[r2SCAN shifted to the HSE06 gap] AgWSbO₆ (space group P3̄1c, no. 163): theoretical onset above band gap = 0.36 eV, onset of direct absorption at 10 per μm = 3.18 eV, direct absorption at 589 nm = 0.00 per μm, efficiency of an ideal solar cell 0.5 μm thick by direct absorption = 13.4 %
[r2SCAN+rVV10 shifted to the HSE06 gap] bismuth diselenide (space group C2/m, no. 12): theoretical onset above band gap = 0.15 eV, onset of direct absorption at 10 per μm = 2.13 eV, direct absorption at 589 nm = 9.1 per μm, efficiency of an ideal solar cell 0.5 μm thick by direct absorption = 27.8 %